At the PET-OMat-S (machine-learned potential) level, PtGe2 (Pnnm) shows a formation energy from the elements of -0.35 eV per atom.
According to LDA, the (001) face of cristobalite-type GeO<sub>2</sub> (P4<sub>1</sub>2<sub>1</sub>2, no. 92) (slab thickness = 10.8 Å) (remark: doubtful: it includes the strain energy of another functional's geometry) has a surface energy of 1.72 J/m2.
At the HSE06@PBE level, monoclinic SnHfGe<sub>2</sub>O<sub>8</sub> (P2, no. 3) shows a computed bandgap of 4.11 eV.
According to SevenNet-0+D3(BJ) (machine-learned potential), monoclinic TiSn<sub>2</sub>S<sub>4</sub>Se<sub>2</sub> (Cm, no. 8) has a formation energy from the elements of -0.78 eV per atom.